DFT results

- IrRhPt2 (space group P3m1): r2SCAN direction-averaged resistivity scaling figure of merit (ρ0λ) 5.128 10⁻¹⁶ Ω m², in-plane ρλ product 4.461 10⁻¹⁶ Ω m², ρλ product along [001] 7.318 10⁻¹⁶ Ω m², Poisson's ratio (Hill) 0.351, polycrystalline longitudinal elastic wave velocity vl 4.657 km/s, polycrystalline transverse sound velocity 2.233 km/s